Simulation summary

With DD-r²SCAN, we obtain for a Pd-on-Al substitution (PdAl) in wurtzite AlN in No. 186 (net magnetization 2 μB (q = -1), 1 μB (q = -2)) (remark: such values missed their lab check) an emission width at 0 K (electron capture at charge -1) of 0.48 eV and an emission width at 0 K (hole capture at charge -2) of 0.49 eV.

With HISS, we obtain for a vacancy–Al defect pair (VGa–AlGa) in α-GaN (net magnetization 3 μB (q = 0), 2 μB (q = -1)) (remark: the spin is unsure; such values missed their lab check) an emission width at 0 K (electron capture at charge 0) of 0.43 eV and an emission width at 0 K (hole capture at charge -1) of 0.42 eV.

Calculations on a vacancy–S defect pair (VGa–SO) in beta-Ga₂O₃ (Ga site with 4 O neighbours at a mean 1.84 Å and O site with 3 Ga neighbours at a mean 1.87 Å, magnetic moment 0 μ_B at q = +3 and 1 μ_B at q = +2) with DFT-r2SCAN (remark: it has rearranged away from the named sites; the same atoms are lower as another defect; one charge is never the lowest (negative U); one vibration describes it poorly; the host also self-traps holes; such values missed their lab check) yield an emission width at 0 K (hole capture at charge +2) of 0.49 eV.

Calculations on a vacancy–Si defect pair (VGa–SiGa) in InGaZnO₄ in No. 10 (ordered-cation model, N↑ − N↓ equivalent to 1 μB at q = +1 and 0 μB at q = 0) with DD-r²SCAN (remark: one charge is never the lowest (negative U); such values missed their lab check) yield an emission width at 0 K (hole capture at charge 0) of 0.49 eV.